Calculated properties

compound & symmetry & system & theory & lattice contribution to the thermal conductivity at 300 K, maximized over direction (Boltzmann equation, r2SCAN functional) [W/m·K] & average lattice thermal conductivity κ$_{L}$ at 300 K without isotope scattering (Boltzmann transport equation, r2SCAN) [W/m·K] & Γ$_{4ph}$/Γ$_{total}$ of heat-carrying phonons at 300 K (r2SCAN, BTE) [%] & κ-weighted median phonon MFP (r2SCAN, BTE, 300 K) [nm] & r2SCAN-BTE κ$_{l}$ ∥ a at 300 K [W/m·K] & r2SCAN lattice thermal conductivity κ$_{L}$ in the b direction at 300 K from the phonon Boltzmann equation [W/m·K] \\
\hline
Cd2TeS & Pmc21 & temperature: 300 & r2SCAN meta-GGA & 3.58 & 3.29 & 22.7 & 122.2 & 3.58 & 2.91 \\